## Ba6RhPd2Ag (#146)
DFT (r2SCAN) results
remark: metallic, and in good metals electrons carry most of the heat
bulk over shear modulus: 2.21
longitudinal sound speed: 2.43 km/s
transverse sound speed: 1.29 km/s
mean sound speed: 1.44 km/s
Debye temperature: 126 K
minimum lattice thermal conductivity: 0.24 W/(m K)

## Pb(H2SO4)(HSO4)2 (#2)
r2SCAN+rVV10 results
volume: 11.8 Å³ per atom

## LuAlB4 (Cmmm)
DFT (r2SCAN) results
states at the Fermi level per eV per atom of its element (Lu 5d): 0.26
states at the Fermi level per eV per atom of its element (Lu 4f): 0.004
states at the Fermi level per eV per atom of its element (Al 3p): 0.036
states at the Fermi level per eV per atom of its element (B 2p): 0.074

## Fe4Pt5Al (#123)
DFT (r2SCAN) results
reflectance (450 nm): 54 %
reflectance (550 nm): 58 %
reflectance (633 nm): 57 %
reflectance (650 nm): 57 %